r2SCAN on r2SCAN+rVV10 geometries run on hydroxylated alpha-phase Al2O3 (0001) with 15.3 × 10¹⁴ bridging OH groups per cm², surface O atom (bonded to 2 Al, and to Si of the adsorbate; accepting an H bond from O; 0.1 Å above the adsorbate-free surface's top heavy atom) beside the adsorbed product of the step O-H* + Si2H6 → O-SiH3* + SiH4, adsorbate coverage of 0.73 per nm² (remark: the product may have lower forms) finished: O Bader charge (ground state) = -1.64 e, final-state Bader charge of O, including the core-hole charge = -0.94 e
r²SCAN run on monoclinic HfO2 in P2_1/c, oxygen–titanium defect pair (O(i)–Ti(Hf)), charge state -2, at the O site coordinated by 3 Hf at 2.04–2.14 Å finished: Bader charge on a single O atom at 4.2 Å from the defect centre, the higher of 2 distinct values there = -1.23 e, O Bader charge (one atom, 4.5 Å from the defect center) = -1.21 e, Hf Bader charge (one atom, 4.5 Å from the defect center) = 2.65 e, O Bader charge (one atom, 5.3 Å from the defect center) = -1.33 e, O Bader charge (one atom, 5.6 Å from the defect center) = -1.33 e
r2SCAN on r2SCAN+rVV10 geometries run on SiO2(101) (α-cristobalite, single SiOH: 4.9 nm⁻²), O atom (in Cl3H2HfO2Y; bonded to Hf and Y) of the adsorbed product of the step Y-O-H* + HfCl4 → Y-O-HfCl3* + HCl (earlier: YCp3 binds at O-H and loses Cp as CpH, then H2O replaces the grafted group's Cp with OH, releasing CpH (twice)), adsorbate coverage of 0.61 per nm² (remark: one OH had gained or lost an atom beforehand, which the equation doesn't show; the product may have lower forms) finished: O Bader charge (ground state) = -1.20 e, final-state Bader charge of O, including the core-hole charge = -0.71 e, extra electrons in the adsorbate's Bader volumes with the core hole relative to the ground state (overestimate of charge transfer) = 0.13